Computed values

C16H16ClN3O4 [P-1] was studied in r²SCAN+rVV10, where its electrons per atom (filled shells, C 2p) equals 2.7, its band centre from the valence band top (filled shells, C 2p) equals -4.71 eV, its electrons per atom (filled shells, H 1s) equals 0.7, its band centre from the valence band top (filled shells, H 1s) equals -4.95 eV, its electrons per atom (filled shells, O 2p) equals 4.3 and its band centre from the valence band top (filled shells, O 2p) equals -3.72 eV.
Within r2SCAN, the Ni-Pt-Al compound Ni2PtAl3 [P-3m1] is found to have an electrons per atom (filled shells, Ni 3d) of 9.0, a band centre from the Fermi level (filled shells, Ni 3d) of -2.22 eV, an electrons per atom (filled shells, Pt 5d) of 9.1, a band centre from the Fermi level (filled shells, Pt 5d) of -4.88 eV, an electrons per atom (filled shells, Al 3p) of 2.3 and a band centre from the Fermi level (filled shells, Al 3p) of -4.82 eV.
Within r²SCAN+rVV10, C12H12NO2P [P21] is found to have an electrons per atom (filled shells, C 2p) of 2.9, a band centre from the valence band top (filled shells, C 2p) of -4.07 eV, an electrons per atom (filled shells, H 1s) of 0.6, a band centre from the valence band top (filled shells, H 1s) of -5.36 eV, an electrons per atom (filled shells, P 3p) of 1.7 and a band centre from the valence band top (filled shells, P 3p) of -5.28 eV.
Within r2SCAN, potassium neptunium zirconium sulfide (K3NpZr2S6) [C2/m] is found to have an electrons per atom (filled shells, K 3p) of 6.0, a band centre from the Fermi level (filled shells, K 3p) of -15.42 eV, an electrons per atom (filled shells, Np 6d) of 2.2, an electrons per atom (filled shells, Np 5f) of 4.1, a band centre from the Fermi level (filled shells, Np 5f) of -1.41 eV and an electrons per atom (filled shells, Zr 4d) of 2.7.
Within r2SCAN, the Zr-Ag-In-Sn compound ZrAgInSn [Pmmm] is found to have an electrons per atom (filled shells, Zr 4d) of 3.4, a band centre from the Fermi level (filled shells, Zr 4d) of -2.18 eV, an electrons per atom (filled shells, Ag 4d) of 9.8, a band centre from the Fermi level (filled shells, Ag 4d) of -5.34 eV, an electrons per atom (filled shells, In 5s) of 1.2 and a band centre from the Fermi level (filled shells, In 5s) of -6.10 eV.
Within r²SCAN+U, K3UCl6 [P21/c] is found to have an electrons per atom (filled shells, K 3p) of 6.0, a band centre from the valence band top (filled shells, K 3p) of -14.33 eV, an electrons per atom (filled shells, U 6d) of 1.7, an electrons per atom (filled shells, U 5f) of 3.2, a band centre from the valence band top (filled shells, U 5f) of -0.08 eV and an electrons per atom (filled shells, Cl 3p) of 5.6.
Within r2SCAN, the Sr-Ca-Ni compound Sr2Ca6Ni [Fm-3m] is found to have an electrons per atom (filled shells, Ni 3d) of 9.2 and a band centre from the Fermi level (filled shells, Ni 3d) of -1.65 eV.
Within r2SCAN, calcium platinum nitride (CaPtN) [P42/mmc] is found to have an electrons per atom (filled shells, Pt 5d) of 8.6, a band centre from the Fermi level (filled shells, Pt 5d) of -3.96 eV, an electrons per atom (filled shells, N 2p) of 4.4 and a band centre from the Fermi level (filled shells, N 2p) of -4.99 eV.
Within r2SCAN, the Ti-Cr-Pt compound Ti2CrPt [P4/mmm] is found to have an electrons per atom (filled shells, Ti 3d) of 2.8, a band centre from the Fermi level (filled shells, Ti 3d) of -2.09 eV, an electrons per atom (filled shells, Cr 3d) of 5.3, a band centre from the Fermi level (filled shells, Cr 3d) of -1.57 eV, an electrons per atom (filled shells, Pt 5d) of 8.9 and a band centre from the Fermi level (filled shells, Pt 5d) of -4.37 eV.
Within r2SCAN, protactinium nickel hydride (PaNi2H6) [P6/mmm] is found to have an electrons per atom (filled shells, H 1s) of 1.1 and a band centre from the Fermi level (filled shells, H 1s) of -6.68 eV.
C14H10Cl2Cu2N4 [P21/c] was studied in r²SCAN+rVV10, where its electrons per atom (filled shells, H 1s) equals 0.7, its band centre from the valence band top (filled shells, H 1s) equals -7.24 eV, its electrons per atom (filled shells, Cl 3p) equals 5.7 and its band centre from the valence band top (filled shells, Cl 3p) equals -2.92 eV.
the Sr-Zn-Ga compound Sr3Zn3Ga8 [Immm] was studied in r2SCAN, where its electrons per atom (filled shells, Zn 3d) equals 10, its band centre from the Fermi level (filled shells, Zn 3d) equals -7.60 eV, its electrons per atom (filled shells, Ga 4s) equals 1.2, its band centre from the Fermi level (filled shells, Ga 4s) equals -6.42 eV, its electrons per atom (filled shells, Ga 4p) equals 2.5 and its band centre from the Fermi level (filled shells, Ga 4p) equals -3.03 eV.